Simulation summary

At the HSE06-D3(BJ)//r2SCAN+rVV10 level, the etch step (*Ge)2(*SiH)SiH + HCl(g) → (*Ge)(*SiH)SiHCl + *GeH (HCl breaking the Si-Ge back bond; Ge in place of two of the site's Si neighbours) on mono-H-terminated Si(100)-(2×1) (one H bonded to each dimer atom) (1.18 nm² surface cell) (remark: not checked against measurements) shows an adsorption energy before reaction (negative if bound) of -0.22 eV and a reaction energy (from the separated reactants to the product) of -0.09 eV.
At the r2SCAN+rVV10 level, the ligand transfer F* + BCl3 → Cl* + BFCl2, which hands Cl to a top Al atom (originally bonded to 5 F) on 5-fold site of α-AlF3(01-12) (1.92 nm² surface cell) (remark: not checked against measurements) shows an adsorption energy before reaction (negative if bound) of -1.08 eV and a reaction energy (from the separated reactants to the adsorbed products, before desorption) of -0.62 eV.